| formula | symmetry | system | method | result |
|---|---|---|---|---|
| monoclinic CoAsO₄ | C2/m | freestanding sheet, 1 layer | HSE06+D3 | energy of cleavage 0.28 J/m^2 |
| trigonal CdZn₇S₇Se | P3m1 | neutral Oᵢ defect, 48-atom cell, from the pure elements | hybrid DFT (HSE06) | ΔEf 0.14 eV |